{"compound": "Ir", "space_group": "Fm-3m", "system": "adsorbed atomic H on the (111) surface, unreconstructed, with the B step (close-packed, with a triangular microfacet), on the vicinal (332) surface with terraces 12.5 Å wide, one H per 8.1 Å of step, with H at the step, in an hcp hollow, bonded to 1 Ir of the step's edge and 2 Ir of the terrace", "method": "DFT-PBEsol", "vertical distance above the unrelaxed step edge [Å]": 1.03, "lateral offset from the unrelaxed step edge toward the lower terrace [Å]": -1.59, "closest H-Ir contact [Å]": 1.84}
{"compound": "Cu", "space_group": "Fm-3m", "system": "solute Mg on the (111) surface, unreconstructed, with the B step (close-packed, with a triangular microfacet), on the vicinal (332) surface with terraces 11.7 Å wide, one Mg per 7.6 Å of step, with Mg in place of a top-layer Cu atom at the step's foot", "method": "DFT-PBEsol", "vertical distance above the unrelaxed step edge [Å]": -1.91, "lateral offset from the unrelaxed step edge toward the lower terrace [Å]": 0.86, "closest Mg-Cu contact [Å]": 2.54}
{"compound": "Rh", "space_group": "Fm-3m", "system": "adsorbed atomic F on the (111) surface, unreconstructed, with the B step (close-packed, with a triangular microfacet), on the vicinal (332) surface with terraces 12.3 Å wide, one F per 8.0 Å of step, with F at the step, bonded to 1 Rh of the step's edge", "method": "DFT-PBEsol", "vertical distance above the unrelaxed step edge [Å]": 1.59, "lateral offset from the unrelaxed step edge toward the lower terrace [Å]": 0.90, "closest F-Rh contact [Å]": 1.91}